Relaxed structures from a DFT study of Ru at the coincidence interface of Ir(111) with N-terminated WC-type TaN(0001)

They can include metastable forms and reference structures, such as a clean host or a free molecule. Learned potentials proposed many of the starting structures, and made any amorphous part.

A periodic cell (Ir93N52RuTa39), relaxed in r2SCAN with the first 42 atoms held:
185
Lattice="10.8748 0 0 -5.4374 9.4178 0 -0.4424 0.3898 22.8331" pbc="T T T"
Ta 2.518 2.429 19.241
Ta 5.437 3.144 19.211
Ta 8.373 3.817 19.227
Ta 0.431 4.548 19.25
Ta 3.359 5.335 19.235
Ta 6.307 6.026 19.199
Ta -1.634 6.714 19.235
Ta -3.7 8.926 19.242
Ta 7.546 0.942 19.285
Ta -0.363 1.655 19.287
Ta 1.271 7.481 19.29
Ta 4.24 8.224 19.278
Ta -0.823 9.672 19.267
N 5.052 4.891 20.339
N -2.933 5.482 20.339
N 4.171 2.059 20.404
N 7.041 2.669 20.366
N -0.926 3.288 20.415
N 2.119 4.188 20.413
N -0.013 6.172 20.416
N 3.01 7.044 20.401
N 6.004 7.678 20.366
N -2.02 8.349 20.378
N 9.274 0.473 20.512
N 1.413 1.151 20.454
N 0.789 9.212 20.477
Ir 5.238 0.463 22.201
Ir -0.283 5.341 22.249
Ir -0.427 0.524 22.306
Ir 2.227 0.54 22.324
Ir 7.886 0.484 22.339
Ir 3.841 2.701 22.312
Ir 6.597 2.845 22.31
Ir -1.568 2.986 22.341
Ir 2.414 5.045 22.276
Ir 5.122 5.132 22.324
Ir -3.023 5.276 22.327
Ir 3.671 7.456 22.255
Ir -4.503 7.576 22.338
Ir -1.763 7.695 22.265
Ir 1.035 7.58 22.386
Ir 1.052 2.857 22.463
Ir -1.242 8.755 1.647
Ir 0.125 1.701 1.717
Ir 2.869 1.656 1.709
Ir 5.606 1.662 1.658
Ir 8.316 1.712 1.676
Ir 4.226 3.998 1.666
Ir 6.939 4.043 1.653
Ir -1.224 4.097 1.681
Ir 1.493 4.057 1.697
Ir -2.606 6.418 1.664
Ir 0.11 6.418 1.68
Ir 2.841 6.355 1.668
Ir 5.54 6.367 1.665
Ir -3.995 8.736 1.69
Ir 4.203 8.733 1.683
Ir 1.504 8.754 1.68
Ir 1.49 0.91 3.905
Ir 4.224 0.894 3.878
Ir 6.938 0.9 3.889
Ir 9.648 0.912 3.891
Ir 2.864 3.239 3.881
Ir 5.579 3.247 3.883
Ir 0.133 3.271 3.89
Ir 8.287 3.261 3.884
Ir -1.236 5.624 3.903
Ir 1.503 5.603 3.91
Ir 4.209 5.595 3.887
Ir 6.922 5.609 3.883
Ir -2.58 7.971 3.895
Ir 0.146 7.973 3.907
Ir 2.857 7.966 3.884
Ir 5.556 7.955 3.899
Ir 0.139 0.122 6.098
Ir 2.868 0.12 6.107
Ir 5.585 0.122 6.116
Ir 8.292 0.115 6.122
Ir -1.226 2.482 6.116
Ir 1.498 2.479 6.122
Ir 4.222 2.476 6.121
Ir 6.934 2.483 6.126
Ir -2.588 4.833 6.117
Ir 0.138 4.833 6.108
Ir 2.846 4.824 6.123
Ir 5.571 4.818 6.118
Ir -3.939 7.181 6.105
Ir -1.221 7.184 6.113
Ir 1.497 7.179 6.123
Ir 4.214 7.172 6.102
Ir 0.107 1.698 8.309
Ir 2.86 1.708 8.33
Ir 5.585 1.713 8.339
Ir 8.271 1.694 8.339
Ir 6.905 4.045 8.345
Ir -1.265 4.091 8.347
Ir 2.858 6.338 8.347
Ir -2.558 6.436 8.325
Ir 5.583 6.363 8.329
Ir 4.232 8.716 8.305
Ir -3.927 8.77 8.3
Ir -1.16 8.782 8.337
Ir 4.194 4.013 8.358
Ir 1.457 4.058 8.36
Ir 0.168 6.409 8.359
Ir 1.534 8.719 8.363
Ir -2.512 8.08 10.449
Ir 9.633 0.836 10.476
Ir 1.455 0.945 10.458
Ir 4.237 1.01 10.506
Ir 8.132 3.242 10.538
Ir -0.044 3.251 10.48
Ir 2.694 3.318 10.531
Ir 4.372 5.456 10.517
Ir 7.055 5.674 10.534
Ir -1.107 5.754 10.517
Ir 2.934 7.816 10.46
Ir 5.638 7.944 10.459
Ru 0.23 8.017 10.522
Ir 6.988 0.825 10.552
N 7.137 2.644 12.238
N -0.05 6.254 12.242
N 4.237 1.92 12.29
N 2.143 4.058 12.302
N 4.999 4.801 12.293
N -2.966 5.539 12.346
N 2.907 7.078 12.323
N 0.828 9.169 12.26
N 9.296 0.505 12.413
N 1.294 1.14 12.427
N -0.694 3.296 12.374
N 5.847 7.783 12.421
N -2.184 8.371 12.397
Ta 3.347 5.327 13.443
Ta 7.539 0.963 13.48
Ta 2.566 2.401 13.475
Ta 5.473 3.118 13.45
Ta 8.404 3.824 13.468
Ta 0.457 4.602 13.455
Ta 6.247 6.005 13.467
Ta -1.656 6.705 13.497
Ta 1.228 7.478 13.463
Ta 4.158 8.2 13.522
Ta -0.835 9.624 13.47
Ta -0.391 1.687 13.56
Ta -3.749 8.915 13.566
N 7.136 2.629 14.942
N 2.117 4.107 14.948
N 5.035 4.823 14.944
N 9.199 0.473 15.007
N 1.283 1.2 15.012
N 4.204 1.916 14.954
N -0.817 3.362 14.984
N -2.907 5.514 14.957
N 0.017 6.259 14.956
N 2.926 7.002 14.972
N 5.859 7.706 14.997
N -2.068 8.431 14.989
N 0.838 9.161 14.954
Ta 5.454 3.124 16.341
Ta 7.544 0.948 16.383
Ta -0.397 1.676 16.405
Ta 2.531 2.409 16.369
Ta 8.385 3.84 16.358
Ta 0.437 4.574 16.36
Ta 3.359 5.305 16.351
Ta 6.29 6.019 16.351
Ta -1.65 6.742 16.364
Ta 1.269 7.475 16.373
Ta 4.193 8.198 16.39
Ta -3.741 8.922 16.391
Ta -0.817 9.647 16.37
N 5.027 4.824 17.731
N -2.904 5.531 17.738
N 9.229 0.465 17.814
N 1.289 1.2 17.782
N 4.202 1.928 17.762
N 7.125 2.625 17.756
N -0.817 3.357 17.773
N 2.1 4.105 17.756
N 0.026 6.262 17.775
N 2.932 6.998 17.777
N 5.88 7.716 17.763
N -2.051 8.444 17.766
N 0.855 9.165 17.805

A periodic cell (Ir93N52RuTa39), relaxed in r2SCAN with the first 42 atoms held:
185
Lattice="10.8748 0 0 -5.4374 9.4178 0 -0.4424 0.3898 22.8331" pbc="T T T"
Ta 2.518 2.429 19.241
Ta 5.437 3.144 19.211
Ta 8.373 3.817 19.227
Ta 0.431 4.548 19.25
Ta 3.359 5.335 19.235
Ta 6.307 6.026 19.199
Ta -1.634 6.714 19.235
Ta -3.7 8.926 19.242
Ta 7.546 0.942 19.285
Ta -0.363 1.655 19.287
Ta 1.271 7.481 19.29
Ta 4.24 8.224 19.278
Ta -0.823 9.672 19.267
N 5.052 4.891 20.339
N -2.933 5.482 20.339
N 4.171 2.059 20.404
N 7.041 2.669 20.366
N -0.926 3.288 20.415
N 2.119 4.188 20.413
N -0.013 6.172 20.416
N 3.01 7.044 20.401
N 6.004 7.678 20.366
N -2.02 8.349 20.378
N 9.274 0.473 20.512
N 1.413 1.151 20.454
N 0.789 9.212 20.477
Ir 5.238 0.463 22.201
Ir -0.283 5.341 22.249
Ir -0.427 0.524 22.306
Ir 2.227 0.54 22.324
Ir 7.886 0.484 22.339
Ir 3.841 2.701 22.312
Ir 6.597 2.845 22.31
Ir -1.568 2.986 22.341
Ir 2.414 5.045 22.276
Ir 5.122 5.132 22.324
Ir -3.023 5.276 22.327
Ir 3.671 7.456 22.255
Ir -4.503 7.576 22.338
Ir -1.763 7.695 22.265
Ir 1.035 7.58 22.386
Ir 1.052 2.857 22.463
Ir -1.259 8.75 1.642
Ir 0.103 1.693 1.718
Ir 2.85 1.65 1.709
Ir 5.59 1.655 1.657
Ir 8.3 1.704 1.679
Ir 1.471 4.045 1.704
Ir 4.209 3.989 1.665
Ir 6.925 4.035 1.653
Ir -1.241 4.085 1.685
Ir 2.822 6.344 1.666
Ir -2.623 6.409 1.66
Ir 0.091 6.411 1.678
Ir 5.521 6.358 1.66
Ir -4.012 8.73 1.687
Ir 1.485 8.747 1.679
Ir 4.183 8.726 1.681
Ir 1.461 0.885 3.903
Ir 4.192 0.879 3.877
Ir 6.903 0.885 3.885
Ir 9.608 0.893 3.904
Ir 2.831 3.223 3.885
Ir 5.547 3.233 3.881
Ir 0.098 3.26 3.908
Ir 8.253 3.251 3.885
Ir -1.269 5.613 3.904
Ir 1.469 5.588 3.901
Ir 4.178 5.581 3.884
Ir 6.888 5.598 3.881
Ir 2.825 7.946 3.881
Ir 5.525 7.943 3.883
Ir -2.619 7.958 3.875
Ir 0.111 7.96 3.913
Ir 2.814 0.104 6.105
Ir 4.178 2.449 6.123
Ir -1.278 2.466 6.116
Ir 1.447 2.456 6.12
Ir 6.888 2.458 6.124
Ir -2.639 4.817 6.116
Ir 0.087 4.819 6.116
Ir 2.805 4.799 6.115
Ir 5.527 4.794 6.116
Ir 4.165 7.149 6.102
Ir -3.986 7.161 6.102
Ir -1.271 7.173 6.107
Ir 1.447 7.163 6.113
Ir -5.351 9.515 6.097
Ir 0.101 9.515 6.121
Ir 2.808 9.509 6.117
Ir 8.204 1.647 8.341
Ir 0.038 1.666 8.307
Ir 2.809 1.681 8.329
Ir 1.377 4.015 8.337
Ir 4.166 3.986 8.337
Ir 6.851 4.014 8.343
Ir -1.347 4.054 8.34
Ir 2.782 6.303 8.344
Ir 5.526 6.336 8.328
Ir -2.61 6.43 8.331
Ir 4.163 8.686 8.307
Ir -3.989 8.755 8.297
Ir -1.231 8.767 8.331
Ir 5.542 1.658 8.36
Ir 0.098 6.404 8.353
Ir 1.444 8.681 8.371
Ir -2.576 8.079 10.439
Ir 9.549 0.792 10.47
Ir 1.387 0.924 10.46
Ir 4.175 1.051 10.511
Ir 8.012 3.128 10.528
Ir -0.122 3.241 10.462
Ir 2.639 3.274 10.52
Ir 4.279 5.418 10.529
Ru 1.356 5.556 10.532
Ir 6.994 5.645 10.541
Ir -1.207 5.837 10.499
Ir 2.883 7.764 10.466
Ir 5.574 7.925 10.46
Ir 6.87 0.67 10.559
N 0.083 6.23 12.206
N 4.274 1.922 12.299
N 7.163 2.693 12.288
N 2.185 4.09 12.323
N 5.052 4.825 12.28
N -2.885 5.537 12.303
N 0.919 9.223 12.29
N 9.325 0.526 12.427
N 1.303 1.166 12.423
N -0.666 3.333 12.381
N 2.987 7.152 12.371
N 5.862 7.802 12.42
N -2.087 8.392 12.35
Ta -0.781 9.643 13.449
Ta 7.577 0.993 13.482
Ta 2.607 2.409 13.482
Ta 5.497 3.153 13.461
Ta 8.446 3.854 13.471
Ta 0.512 4.618 13.49
Ta 3.403 5.355 13.471
Ta 6.316 6.033 13.463
Ta -1.604 6.726 13.466
Ta 1.275 7.498 13.456
Ta -3.682 8.916 13.531
Ta -0.345 1.711 13.558
Ta 4.221 8.227 13.559
N 5.07 4.841 14.943
N -2.868 5.537 14.944
N 0.055 6.275 14.95
N 9.239 0.491 15.017
N 1.321 1.208 15.005
N 4.229 1.93 14.955
N 7.159 2.652 14.955
N -0.779 3.378 14.991
N 2.158 4.119 14.961
N 2.97 7.012 14.985
N 5.91 7.717 14.997
N -2.034 8.435 14.973
N 0.872 9.175 14.957
Ta 5.478 3.135 16.344
Ta 7.568 0.96 16.385
Ta -0.371 1.687 16.406
Ta 2.557 2.416 16.371
Ta 8.411 3.852 16.359
Ta 0.464 4.586 16.369
Ta 3.385 5.317 16.36
Ta 6.32 6.031 16.35
Ta -1.623 6.753 16.355
Ta 1.296 7.485 16.372
Ta 4.223 8.209 16.399
Ta -3.711 8.929 16.382
Ta -0.791 9.656 16.364
N 5.046 4.831 17.733
N -2.885 5.539 17.736
N 9.243 0.473 17.815
N 1.304 1.203 17.781
N 4.217 1.932 17.761
N 7.14 2.632 17.757
N -0.803 3.362 17.774
N 2.117 4.11 17.761
N 0.039 6.271 17.776
N 2.948 7.007 17.781
N 5.902 7.723 17.763
N -2.034 8.449 17.761
N 0.87 9.171 17.803

A periodic cell (Ir92N52RuTa39), relaxed in r2SCAN with the first 42 atoms held:
184
Lattice="10.8748 0 0 -5.4374 9.4178 0 -0.4424 0.3898 22.8331" pbc="T T T"
Ta 2.518 2.429 19.241
Ta 5.437 3.144 19.211
Ta 8.373 3.817 19.227
Ta 0.431 4.548 19.25
Ta 3.359 5.335 19.235
Ta 6.307 6.026 19.199
Ta -1.634 6.714 19.235
Ta -3.7 8.926 19.242
Ta 7.546 0.942 19.285
Ta -0.363 1.655 19.287
Ta 1.271 7.481 19.29
Ta 4.24 8.224 19.278
Ta -0.823 9.672 19.267
N 5.052 4.891 20.339
N -2.933 5.482 20.339
N 4.171 2.059 20.404
N 7.041 2.669 20.366
N -0.926 3.288 20.415
N 2.119 4.188 20.413
N -0.013 6.172 20.416
N 3.01 7.044 20.401
N 6.004 7.678 20.366
N -2.02 8.349 20.378
N 9.274 0.473 20.512
N 1.413 1.151 20.454
N 0.789 9.212 20.477
Ir 5.238 0.463 22.201
Ir -0.283 5.341 22.249
Ir -0.427 0.524 22.306
Ir 2.227 0.54 22.324
Ir 7.886 0.484 22.339
Ir 3.841 2.701 22.312
Ir 6.597 2.845 22.31
Ir -1.568 2.986 22.341
Ir 2.414 5.045 22.276
Ir 5.122 5.132 22.324
Ir -3.023 5.276 22.327
Ir 3.671 7.456 22.255
Ir -4.503 7.576 22.338
Ir -1.763 7.695 22.265
Ir 1.035 7.58 22.386
Ir 1.052 2.857 22.463
Ir -1.248 8.755 1.646
Ir 0.116 1.697 1.722
Ir 2.858 1.656 1.718
Ir 5.6 1.659 1.659
Ir 8.313 1.709 1.679
Ir 4.219 3.996 1.668
Ir 6.935 4.041 1.654
Ir -1.228 4.091 1.685
Ir 1.484 4.052 1.704
Ir -2.612 6.417 1.666
Ir 0.104 6.417 1.679
Ir 2.835 6.352 1.669
Ir 5.535 6.366 1.666
Ir -4.001 8.737 1.692
Ir 4.199 8.733 1.687
Ir 1.499 8.751 1.68
Ir 1.483 0.905 3.923
Ir 4.217 0.89 3.88
Ir 6.926 0.896 3.886
Ir 9.629 0.907 3.911
Ir 2.853 3.238 3.885
Ir 5.569 3.243 3.885
Ir 0.118 3.273 3.909
Ir 8.274 3.261 3.888
Ir -1.246 5.623 3.904
Ir 1.491 5.599 3.911
Ir 4.198 5.59 3.89
Ir 6.91 5.605 3.886
Ir -2.589 7.967 3.891
Ir 0.139 7.97 3.913
Ir 2.849 7.957 3.882
Ir 5.546 7.951 3.904
Ir 0.126 0.121 6.104
Ir 2.851 0.121 6.111
Ir 5.572 0.113 6.125
Ir -1.246 2.48 6.125
Ir 1.475 2.481 6.133
Ir 4.205 2.471 6.126
Ir 6.918 2.47 6.126
Ir -2.605 4.83 6.126
Ir 0.12 4.838 6.128
Ir 2.832 4.822 6.13
Ir 5.557 4.811 6.122
Ir -3.95 7.181 6.104
Ir -1.231 7.188 6.114
Ir 1.486 7.177 6.128
Ir 4.203 7.167 6.111
Ir 2.842 9.519 6.122
Ir 0.07 1.7 8.324
Ir 2.836 1.71 8.334
Ir 8.238 1.666 8.338
Ir 6.893 4.033 8.343
Ir -2.552 6.45 8.339
Ir 0.145 6.407 8.34
Ir 5.574 6.352 8.328
Ir 4.207 8.703 8.313
Ir -3.946 8.77 8.306
Ir -1.189 8.787 8.337
Ir 5.578 1.676 8.355
Ir 4.175 4.01 8.353
Ir -1.29 4.093 8.374
Ir 1.434 4.059 8.366
Ir 2.834 6.357 8.395
Ir 1.496 8.672 8.402
Ir -2.517 8.096 10.445
Ir 9.575 0.802 10.464
Ir 1.422 0.95 10.456
Ir 4.201 1.082 10.502
Ir 8.009 3.122 10.535
Ir -0.097 3.272 10.501
Ir 2.657 3.326 10.525
Ir 4.394 5.42 10.517
Ir 7.102 5.648 10.53
Ir -1.024 5.89 10.522
Ru 2.978 7.812 10.511
Ir 5.619 7.932 10.453
Ir 6.872 0.689 10.562
N -0.003 6.251 12.231
N 4.25 1.918 12.3
N 7.14 2.677 12.287
N 2.149 4.054 12.304
N 5.02 4.803 12.299
N -2.944 5.535 12.34
N 2.936 7.05 12.307
N 0.903 9.206 12.268
N 9.287 0.499 12.41
N 1.297 1.151 12.422
N -0.715 3.299 12.379
N 5.855 7.775 12.415
N -2.124 8.4 12.365
Ta 0.466 4.597 13.444
Ta 1.247 7.478 13.419
Ta -0.8 9.633 13.445
Ta 7.551 0.97 13.483
Ta 2.573 2.4 13.479
Ta 5.474 3.13 13.47
Ta 8.41 3.835 13.479
Ta 3.361 5.323 13.451
Ta 6.27 6.011 13.472
Ta -1.638 6.714 13.462
Ta 4.179 8.199 13.523
Ta -3.729 8.91 13.543
Ta -0.379 1.679 13.557
N 2.125 4.104 14.949
N 5.045 4.826 14.949
N 0.029 6.259 14.94
N 0.851 9.162 14.949
N 9.215 0.47 15.007
N 1.293 1.196 15.006
N 4.213 1.917 14.955
N 7.139 2.638 14.958
N -0.808 3.359 14.986
N -2.894 5.52 14.955
N 2.941 6.995 14.966
N 5.875 7.71 14.992
N -2.057 8.428 14.973
Ta 5.461 3.125 16.347
Ta 7.551 0.948 16.384
Ta -0.389 1.675 16.404
Ta 2.538 2.407 16.369
Ta 8.394 3.842 16.361
Ta 0.444 4.574 16.357
Ta 3.365 5.306 16.352
Ta 6.299 6.022 16.352
Ta -1.641 6.743 16.354
Ta 1.277 7.474 16.36
Ta 4.202 8.197 16.389
Ta -3.73 8.921 16.384
Ta -0.808 9.646 16.362
N 5.032 4.826 17.732
N -2.897 5.534 17.737
N 9.233 0.464 17.813
N 1.293 1.198 17.781
N 4.205 1.926 17.761
N 7.13 2.624 17.758
N -0.811 3.357 17.772
N 2.104 4.104 17.756
N 0.03 6.264 17.77
N 2.935 6.999 17.775
N 5.887 7.718 17.762
N -2.046 8.444 17.761
N 0.859 9.163 17.801

A periodic cell (Ir92N52RuTa39), relaxed in r2SCAN with the first 42 atoms held:
184
Lattice="10.8748 0 0 -5.4374 9.4178 0 -0.4424 0.3898 22.8331" pbc="T T T"
Ta 2.518 2.429 19.241
Ta 5.437 3.144 19.211
Ta 8.373 3.817 19.227
Ta 0.431 4.548 19.25
Ta 3.359 5.335 19.235
Ta 6.307 6.026 19.199
Ta -1.634 6.714 19.235
Ta -3.7 8.926 19.242
Ta 7.546 0.942 19.285
Ta -0.363 1.655 19.287
Ta 1.271 7.481 19.29
Ta 4.24 8.224 19.278
Ta -0.823 9.672 19.267
N 5.052 4.891 20.339
N -2.933 5.482 20.339
N 4.171 2.059 20.404
N 7.041 2.669 20.366
N -0.926 3.288 20.415
N 2.119 4.188 20.413
N -0.013 6.172 20.416
N 3.01 7.044 20.401
N 6.004 7.678 20.366
N -2.02 8.349 20.378
N 9.274 0.473 20.512
N 1.413 1.151 20.454
N 0.789 9.212 20.477
Ir 5.238 0.463 22.201
Ir -0.283 5.341 22.249
Ir -0.427 0.524 22.306
Ir 2.227 0.54 22.324
Ir 7.886 0.484 22.339
Ir 3.841 2.701 22.312
Ir 6.597 2.845 22.31
Ir -1.568 2.986 22.341
Ir 2.414 5.045 22.276
Ir 5.122 5.132 22.324
Ir -3.023 5.276 22.327
Ir 3.671 7.456 22.255
Ir -4.503 7.576 22.338
Ir -1.763 7.695 22.265
Ir 1.035 7.58 22.386
Ir 1.052 2.857 22.463
Ir -1.246 8.754 1.645
Ir 0.119 1.696 1.722
Ir 2.861 1.654 1.713
Ir 5.602 1.658 1.658
Ir 8.315 1.709 1.679
Ir 4.221 3.994 1.668
Ir 6.937 4.041 1.654
Ir -1.226 4.09 1.685
Ir 1.487 4.051 1.704
Ir -2.609 6.416 1.665
Ir 0.106 6.415 1.681
Ir 2.837 6.352 1.672
Ir 5.537 6.365 1.666
Ir -3.998 8.736 1.691
Ir 4.202 8.732 1.686
Ir 1.501 8.751 1.681
Ir 1.488 0.904 3.921
Ir 4.221 0.889 3.88
Ir 6.929 0.896 3.887
Ir 9.633 0.906 3.909
Ir 2.856 3.234 3.885
Ir 5.573 3.241 3.887
Ir 0.121 3.271 3.908
Ir 8.277 3.26 3.889
Ir -1.243 5.621 3.904
Ir 1.494 5.595 3.911
Ir 4.202 5.587 3.889
Ir 6.914 5.603 3.885
Ir 5.55 7.95 3.901
Ir -2.586 7.966 3.89
Ir 0.142 7.969 3.912
Ir 2.851 7.955 3.879
Ir 0.129 0.118 6.101
Ir 2.858 0.119 6.108
Ir 5.581 0.11 6.132
Ir -1.242 2.477 6.125
Ir 1.481 2.477 6.13
Ir 4.212 2.467 6.126
Ir 6.925 2.469 6.131
Ir -2.601 4.827 6.126
Ir 0.126 4.836 6.124
Ir 2.838 4.818 6.132
Ir 5.564 4.808 6.12
Ir -3.945 7.177 6.103
Ir -1.228 7.186 6.114
Ir 1.489 7.173 6.123
Ir 4.209 7.164 6.108
Ir 2.848 9.516 6.118
Ir 0.075 1.698 8.321
Ir 2.842 1.708 8.335
Ir 5.583 6.346 8.326
Ir -2.546 6.444 8.337
Ir 0.149 6.405 8.338
Ir 4.22 8.711 8.304
Ir -3.937 8.77 8.3
Ir -1.183 8.784 8.339
Ir 5.586 1.678 8.365
Ir 8.242 1.679 8.359
Ir 4.186 4.004 8.352
Ir 6.912 4.024 8.372
Ir -1.277 4.092 8.365
Ir 1.437 4.053 8.371
Ir 2.84 6.341 8.358
Ir 1.503 8.675 8.388
Ir -2.523 8.095 10.446
Ir 9.582 0.811 10.469
Ir 1.424 0.949 10.455
Ir 4.206 1.075 10.504
Ir -0.111 3.26 10.496
Ir 2.67 3.32 10.529
Ir 4.394 5.417 10.518
Ir 7.101 5.64 10.518
Ir -1.032 5.882 10.522
Ir 2.987 7.784 10.482
Ir 5.64 7.931 10.452
Ir 6.877 0.676 10.561
Ru 8.022 3.115 10.558
N -0.009 6.255 12.23
N 4.245 1.922 12.299
N 7.139 2.683 12.286
N 2.143 4.058 12.298
N 5.015 4.806 12.3
N -2.95 5.514 12.332
N 2.913 7.075 12.317
N 0.895 9.216 12.278
N 9.283 0.512 12.414
N 1.291 1.155 12.421
N -0.75 3.305 12.369
N 5.85 7.78 12.418
N -2.128 8.401 12.365
Ta 0.456 4.594 13.439
Ta 3.355 5.33 13.446
Ta 1.231 7.481 13.428
Ta -0.808 9.638 13.447
Ta 7.547 0.976 13.487
Ta 2.567 2.405 13.478
Ta 5.47 3.132 13.468
Ta 8.404 3.833 13.49
Ta 6.268 6.014 13.471
Ta -1.65 6.711 13.459
Ta 4.178 8.204 13.525
Ta -3.73 8.912 13.543
Ta -0.38 1.687 13.557
N 2.121 4.107 14.946
N 5.041 4.829 14.947
N 0.022 6.258 14.939
N 9.214 0.472 15.008
N 1.291 1.199 15.006
N 4.209 1.921 14.955
N 7.134 2.637 14.963
N -0.808 3.36 14.988
N -2.9 5.526 14.956
N 2.938 6.998 14.964
N 5.872 7.713 14.993
N -2.062 8.431 14.975
N 0.846 9.164 14.951
Ta 5.458 3.127 16.347
Ta 7.548 0.949 16.385
Ta -0.39 1.677 16.404
Ta 2.536 2.409 16.368
Ta 8.391 3.843 16.363
Ta 0.442 4.576 16.356
Ta 3.362 5.308 16.35
Ta 6.296 6.024 16.352
Ta -1.644 6.745 16.354
Ta 1.274 7.475 16.361
Ta 4.2 8.199 16.389
Ta -3.733 8.923 16.384
Ta -0.812 9.648 16.363
N 5.03 4.827 17.732
N -2.899 5.535 17.737
N 9.232 0.465 17.814
N 1.292 1.199 17.781
N 4.203 1.927 17.762
N 7.128 2.625 17.759
N -0.812 3.358 17.772
N 2.102 4.106 17.755
N 0.028 6.264 17.77
N 2.933 7 17.775
N 5.885 7.719 17.762
N -2.047 8.444 17.761
N 0.858 9.164 17.802

A periodic cell (Ir92N52RuTa39), relaxed in r2SCAN with the first 42 atoms held:
184
Lattice="10.8748 0 0 -5.4374 9.4178 0 -0.4424 0.3898 22.8331" pbc="T T T"
Ta 2.518 2.429 19.241
Ta 5.437 3.144 19.211
Ta 8.373 3.817 19.227
Ta 0.431 4.548 19.25
Ta 3.359 5.335 19.235
Ta 6.307 6.026 19.199
Ta -1.634 6.714 19.235
Ta -3.7 8.926 19.242
Ta 7.546 0.942 19.285
Ta -0.363 1.655 19.287
Ta 1.271 7.481 19.29
Ta 4.24 8.224 19.278
Ta -0.823 9.672 19.267
N 5.052 4.891 20.339
N -2.933 5.482 20.339
N 4.171 2.059 20.404
N 7.041 2.669 20.366
N -0.926 3.288 20.415
N 2.119 4.188 20.413
N -0.013 6.172 20.416
N 3.01 7.044 20.401
N 6.004 7.678 20.366
N -2.02 8.349 20.378
N 9.274 0.473 20.512
N 1.413 1.151 20.454
N 0.789 9.212 20.477
Ir 5.238 0.463 22.201
Ir -0.283 5.341 22.249
Ir -0.427 0.524 22.306
Ir 2.227 0.54 22.324
Ir 7.886 0.484 22.339
Ir 3.841 2.701 22.312
Ir 6.597 2.845 22.31
Ir -1.568 2.986 22.341
Ir 2.414 5.045 22.276
Ir 5.122 5.132 22.324
Ir -3.023 5.276 22.327
Ir 3.671 7.456 22.255
Ir -4.503 7.576 22.338
Ir -1.763 7.695 22.265
Ir 1.035 7.58 22.386
Ir 1.052 2.857 22.463
Ir -1.247 8.754 1.645
Ir 0.117 1.695 1.721
Ir 2.858 1.654 1.713
Ir 5.601 1.658 1.662
Ir 8.314 1.708 1.679
Ir 4.219 3.994 1.667
Ir 6.936 4.041 1.654
Ir -1.228 4.09 1.685
Ir 1.484 4.05 1.704
Ir 2.836 6.35 1.668
Ir -2.611 6.416 1.665
Ir 0.105 6.415 1.679
Ir 5.535 6.365 1.666
Ir -4 8.736 1.691
Ir 1.5 8.749 1.68
Ir 4.2 8.731 1.686
Ir 1.485 0.903 3.922
Ir 4.218 0.888 3.879
Ir 6.928 0.894 3.886
Ir 9.631 0.905 3.91
Ir 2.854 3.234 3.885
Ir 5.57 3.24 3.883
Ir 0.118 3.27 3.908
Ir 8.275 3.26 3.888
Ir -1.246 5.621 3.904
Ir 1.492 5.595 3.91
Ir 4.199 5.587 3.89
Ir 6.912 5.604 3.886
Ir 5.548 7.95 3.902
Ir -2.588 7.966 3.891
Ir 0.14 7.968 3.912
Ir 2.851 7.954 3.88
Ir 0.127 0.117 6.105
Ir 2.855 0.119 6.106
Ir 5.577 0.108 6.131
Ir -1.245 2.476 6.125
Ir 1.477 2.476 6.131
Ir 4.207 2.466 6.127
Ir 6.92 2.469 6.127
Ir -2.605 4.827 6.127
Ir 0.119 4.834 6.128
Ir 2.834 4.818 6.131
Ir 5.56 4.805 6.118
Ir -3.948 7.178 6.103
Ir -1.231 7.186 6.114
Ir 1.488 7.172 6.122
Ir 4.207 7.164 6.108
Ir 2.842 9.517 6.117
Ir 0.073 1.697 8.322
Ir 2.836 1.704 8.335
Ir 8.24 1.66 8.339
Ir 6.894 4.033 8.344
Ir -2.549 6.446 8.338
Ir 0.144 6.404 8.336
Ir 5.582 6.362 8.342
Ir 4.225 8.702 8.313
Ir -3.952 8.761 8.316
Ir -1.192 8.785 8.337
Ir 5.579 1.673 8.357
Ir 4.181 4.005 8.352
Ir -1.291 4.09 8.372
Ir 1.433 4.053 8.367
Ir 2.836 6.339 8.361
Ir 1.499 8.67 8.385
Ru 5.634 7.928 10.448
Ir -2.526 8.094 10.45
Ir 9.583 0.803 10.468
Ir 1.419 0.938 10.456
Ir 4.203 1.086 10.502
Ir 7.991 3.107 10.538
Ir -0.105 3.262 10.499
Ir 2.653 3.327 10.528
Ir 4.403 5.417 10.519
Ir 7.109 5.653 10.529
Ir -1.016 5.892 10.524
Ir 2.989 7.78 10.484
Ir 6.872 0.659 10.56
N -0.002 6.26 12.234
N 4.248 1.923 12.299
N 7.139 2.68 12.293
N 2.146 4.06 12.303
N 5.02 4.801 12.299
N -2.944 5.536 12.34
N 2.915 7.072 12.317
N 0.893 9.21 12.279
N 9.292 0.512 12.414
N 1.296 1.159 12.421
N -0.714 3.302 12.381
N 5.855 7.774 12.41
N -2.12 8.403 12.364
Ta 0.463 4.602 13.446
Ta 3.36 5.33 13.447
Ta 1.237 7.483 13.433
Ta -0.804 9.639 13.449
Ta 7.55 0.974 13.483
Ta 2.572 2.406 13.479
Ta 5.473 3.133 13.472
Ta 8.41 3.839 13.48
Ta 6.267 6.016 13.47
Ta -1.643 6.716 13.464
Ta 4.185 8.203 13.518
Ta -3.732 8.911 13.533
Ta -0.376 1.683 13.561
N 2.124 4.108 14.948
N 5.043 4.83 14.948
N 0.025 6.26 14.943
N 9.216 0.472 15.008
N 1.293 1.198 15.006
N 4.211 1.921 14.955
N 7.138 2.639 14.959
N -0.808 3.362 14.988
N -2.896 5.523 14.956
N 2.942 6.999 14.964
N 5.874 7.713 14.993
N -2.061 8.431 14.974
N 0.849 9.165 14.952
Ta 5.46 3.127 16.347
Ta 7.551 0.949 16.384
Ta -0.389 1.677 16.405
Ta 2.538 2.409 16.369
Ta 8.393 3.844 16.362
Ta 0.443 4.576 16.358
Ta 3.365 5.309 16.351
Ta 6.298 6.024 16.352
Ta -1.643 6.745 16.355
Ta 1.276 7.476 16.363
Ta 4.202 8.2 16.389
Ta -3.732 8.923 16.383
Ta -0.81 9.648 16.363
N 5.031 4.827 17.732
N -2.897 5.535 17.737
N 9.233 0.465 17.813
N 1.293 1.199 17.781
N 4.205 1.927 17.762
N 7.13 2.625 17.758
N -0.811 3.359 17.772
N 2.103 4.106 17.756
N 0.03 6.265 17.771
N 2.935 7 17.775
N 5.886 7.72 17.761
N -2.047 8.445 17.761
N 0.859 9.165 17.802
